First-principles data

Q: What does DFT (r2SCAN) give for Cu(i)-Mg(Hf) in baddeleyite-type hafnium oxide (ground-state configuration in each charge state) (remark: the supercell may bias an open shell's anisotropy; not checked against measurements)?
A: The lowest principal elastic dipole moment at charge 0 (positive sign: defect expands the lattice) is 0.7 eV, the second-largest principal component of the elastic dipole tensor for charge state 0 (positive if the defect expands the lattice) is 4.0 eV and the largest eigenvalue of the defect force-dipole tensor at charge 0 (positive when the defect expands the lattice) is 9.8 eV.

Task: estimate the DD-r2SCAN result for v(O)-N(O) in monoclinic gallium oxide (ground-state configuration in each charge state) (remark: not checked against measurements).
Answer: lowest principal value of the force dipole tensor at defect charge q = +1, Fermi level at the top of the valence band (positive when it dilates the crystal) 6.6 eV, intermediate principal double-force moment of the defect (elastic dipole, positive = expansive), charge +1, Fermi level at the top of the valence band 7.1 eV and elastic dipole tensor, max. principal value (q = +1, EF at VBM, > 0 for expansion) 13.6 eV

Task: estimate the hybrid DFT (HSE06) result for a C(i) center in diamond cubic silicon (#227) (ground-state configuration in each charge state).
Answer: lowest principal value of the force dipole tensor at defect charge q = +1, Fermi level at the top of the valence band (positive when it dilates the crystal) -3.7 eV, intermediate principal double-force moment of the defect (elastic dipole, positive = expansive), charge +1, Fermi level at the top of the valence band 6.3 eV and elastic dipole tensor, max. principal value (q = +1, EF at VBM, > 0 for expansion) 14.7 eV

Task: estimate the DFT (r2SCAN) result for a C(i) center in 3C-silicon carbide (ground-state configuration in each charge state) (remark: not checked against measurements).
Answer: lowest principal value of the force dipole tensor at defect charge q = +2, Fermi level at the top of the valence band (positive when it dilates the crystal) 13.9 eV, intermediate principal double-force moment of the defect (elastic dipole, positive = expansive), charge +2, Fermi level at the top of the valence band 13.9 eV and elastic dipole tensor, max. principal value (q = +2, EF at VBM, > 0 for expansion) 20.8 eV